Within r2SCAN, an O atom (bonded to 1 In, 1 Ga and 2 Zn; 3.78 Å from the defect) at interstitial H (charge -1; as a hydroxyl; nearest metals Ga at 2.3 Å, Zn at 2.6 Å, Ga at 2.7 Å, Ga at 3.0 Å and In at 3.6 Å) in low-density amorphous structure of InGaZnO4 at 5.24 grams per cubic centimetre (remark: such values missed their lab check; a learned potential made the glass; metals trap two of the electrons, and in HSE06 such forms are almost never as stable as charge +1) is found to have a quadrupole coupling C_Q of ¹⁷O of 2.94 MHz and a field-gradient asymmetry η of 0.18.